Computed values

1. monoclinic HfO2 (-111) surface after fluorination (18.3 × 10¹⁴ F atoms/cm²), surface F atom (bonded to Hf; 0.5 Å below the adsorbate-free surface's top heavy atom) beside intact adsorbed PH3, coverage 0.76 × 10¹⁴ cm⁻²: r2SCAN on r2SCAN+rVV10 geometries (remark: the surface is metastable, as it has a lower form; a bond of the surface opens) net Bader charge of the fluorine atom in the ground state -0.68 e, F Bader charge (core-hole state, incl. hole charge) 0.04 e